Computed values

Calculations on an unsupported Ø 0.49 nm nanowire with [2-1-10] axial orientation, made of Pt2Al3 [P-3m1] (5 atoms per unit cell, composition Al3Pt2) with RPBE on rescaled r²SCAN geometries (remark: not checked against measurements; partly reconstructed from the ideal cut) yield an energy per atom relative to the bulk crystal at 0 K of 1.208 eV per atom and a (E − E_bulk)/A at 0 K (A the nominal surface area) of 1.45 J m-2.
Calculations on a freestanding 1.19-nm-thick (110)-oriented thin film of zirconium disilicide [Cmcm] (20-layer slab, Si-terminated on both sides, outermost Si–Si interlayer spacing 0.37 Å before relaxation) with r2SCAN (remark: not checked against measurements) yield an energy per atom relative to the bulk crystal at 0 K (excess atoms referenced to diamond-structure Si) of 0.300 eV per atom and an excess energy per unit nominal surface area at 0 K with diamond-structure silicon as the reference for surplus atoms of 1.71 J m-2.
With RPBE on rescaled r²SCAN geometries, we obtain for an unsupported Ø 0.92 nm nanowire with [001] axial orientation, made of hafnium disilicide [Cmcm] (15 atoms per unit cell, composition Hf5Si10) (remark: not checked against measurements; partly reconstructed from the ideal cut) an energy per atom relative to the bulk crystal at 0 K of 0.763 eV per atom and a (E − E_bulk)/A at 0 K (A the nominal surface area) of 1.71 J m-2.
Calculations on a freestanding 1.12-nm-thick (0001)-oriented thin film of rhenium [P63/mmc] (5-atomic-layer-thick film) with r2SCAN (remark: not checked against measurements) yield an energy per atom relative to the bulk crystal at 0 K of 0.467 eV per atom and a (E − E_bulk)/A at 0 K (A the nominal surface area) of 2.84 J m-2.
With PBEsol on rescaled r²SCAN geometries, we obtain for a free-standing 0.58 nm diameter [0001] nanowire of Ti [P63/mmc] (7 atoms per repeat) (remark: not checked against measurements; partly reconstructed from the ideal cut) an energy per atom relative to the bulk crystal at 0 K of 1.737 eV per atom and a (E − E_bulk)/A at 0 K (A the nominal surface area) of 2.37 J m-2.
With r2SCAN, we obtain for a free-standing 1.07 nm thick (11-20) film of Al3Ir [P63/mmc] (5 atomic layers) (remark: not checked against measurements) an energy per atom relative to the bulk crystal at 0 K of 0.246 eV per atom and a (E − E_bulk)/A at 0 K (A the nominal surface area) of 1.38 J m-2.
With RPBE on rescaled r²SCAN geometries, we obtain for an unsupported Ø 1.09 nm nanowire with [100] axial orientation, made of diplatinum silicide [I4/mmm] (24 atoms per unit cell, composition Pt16Si8) (remark: not checked against measurements) an energy per atom relative to the bulk crystal at 0 K of 0.471 eV per atom and a (E − E_bulk)/A at 0 K (A the nominal surface area) of 1.30 J m-2.
Calculations on an unsupported Ø 1.28 nm nanowire with [001] axial orientation, made of titanium disilicide [Fddd] (a < b < c setting, 78 atoms per wire unit cell, composition Ti26Si52) with RPBE on rescaled r²SCAN geometries (remark: not checked against measurements; partly reconstructed from the ideal cut) yield an energy per atom relative to the bulk crystal at 0 K of 0.483 eV per atom and a (E − E_bulk)/A at 0 K (A the nominal surface area) of 1.73 J m-2.